Simulation summary

1. AcCdInO4 [Pnma, No. 62]: r²SCAN mass density 7.16 g/cc, formation energy with respect to competing phases 121 meV per atom, E_coh per atom 4.85 eV per atom
2. Ge9As2Te9 [R3m, No. 160]: r²SCAN+rVV10 mass density 5.88 g/cc, formation energy with respect to competing phases 16 meV per atom, E_coh per atom 3.31 eV per atom, N(E_F) 0.05 per eV per atom
3. TiOF [P4/mmm, No. 123]: r²SCAN+rVV10 mass density 4.31 g/cc, E_coh per atom 6.31 eV per atom, N(E_F) 0.388 per eV per atom; vs measured: TiOF (rutile, P42/mnm): density = 4.22 g/cm³ (X-ray density, X-ray cell)
4. Cs3IO4 [Imm2, No. 44]: r²SCAN+rVV10 mass density 5.11 g/cc, formation energy with respect to competing phases 66 meV per atom, E_coh per atom 3.20 eV per atom